Task: estimate the r²SCAN+SOC result for the (11-20) surface of Sr2AuAl (R3m) (9.0 Å film).
Answer: N(E) within ~0.2 eV of E_F 0.886 states/eV per atom

Q: What does PBEsol give for a neutral Al vacancy in Ag4Zn2Al (Cmmm) (28-atom cell)?
A: The N(E) within ~0.4 eV of E_F is 0.301 states/eV per atom.

Task: estimate the r2SCAN result for Mg₃SnSe₄ (I4̄2m, No. 121).
Answer: lattice parameter a 6.176 angstrom, unit-cell parameter c 12.15 angstrom, ρ_calc 3.637 g cm⁻³, nearest-neighbor distance averaged over all atoms 2.621 angstrom and shortest interatomic distance d_min 2.574 angstrom

Task: estimate the HSE06 result for the point defect Be_Pt in WPt₂ (Immm, No. 71) (1 out of 18).
Answer: N(E) within ~0.4 eV of E_F 0.400 states/eV per atom

Task: estimate the r2SCAN result for the point defect Ca_La⁰ (site 1 of 4) in CaLa₉Y₂ (P4/mmm, No. 123) (calculated in a cell of 24 atoms).
Answer: mean outward displacement of first-shell atoms from the defect site 0.058 angstrom and maximum host-atom displacement 0.107 angstrom

Task: estimate the PBEsol result for AgSnSb (F-43m).
Answer: calculated E_gap (HOMO-LUMO) 0.000 eV

Task: estimate the WC result for ordered MnMo₀.₅W₀.₅PtNi (Fmmm, No. 69) (remark: doubtful).
Answer: N(E) within ~0.4 eV of E_F 0.852 states/eV per atom, spin polarization around the Fermi energy -14.28 % and maximum local spin moment 1.770 μ_B

Q: What does r²SCAN+D3(BJ) give for a neutral Te vacancy (site 1 of 4) in Sn4S3SeTe4 (P3m1) (36-atom cell) (remark: doubtful: the cells may differ in a second way, such as a distortion that only some of them made, so their differences needn't come from the stated change)?
A: The N(E) within ~0.4 eV of E_F is 0.214 states/eV per atom.

Task: estimate the r2SCAN result for the point defect Va_Ta⁰ (site 3 of 7) in Ta₁₃Cr₃ (Amm2, No. 38) (calculated in a cell of 32 atoms).
Answer: N(E) within ~0.4 eV of E_F 1.101 states/eV per atom

Q: What does r2SCAN give for the (100) surface of Nb2TiMoC4 (I-4m2) (4.4 Å film) (remark: doubtful)?
A: The N(E) within ~0.2 eV of E_F is 0.346 states/eV per atom.

Q: What does LDA give for the Cr(001) surface (Pm3̄n, No. 223) (thickness t = 10.7 Å)?
A: The N(E) within ~0.2 eV of E_F is 1.175 states/eV per atom.

Task: estimate the PBEsol result for In₂Ga₂BAs₅ (R3m, No. 160).
Answer: elastic-constant Debye temperature T_D 291.2 K

Q: What does r2SCAN give for a neutral Cu-on-Li antisite in Li2Cu2TeO6 (C2/m) (33-atom cell)?
A: The M_tot per cell is 0.000 μ_B and the maximum local spin moment is 0.651 μ_B.

Task: estimate the PBEsol result for Sb substituting for Si (site 3 of 6) in PtSi3P2 (P1) (1 in 24).
Answer: ΔE_sub 1.73 eV

Q: What does rMS-RPBEl give for ordered InTe₀.₅Se₀.₅ (P3̄m1, No. 164)?
A: The orientationally averaged effective hole mass (harmonic average) is 0.157 m_e.

Task: estimate the LDA result for the Y₂ZrP₃(100) surface (I4/mmm, No. 139) (thickness t = 5.8 Å).
Answer: electron work function 4.03 eV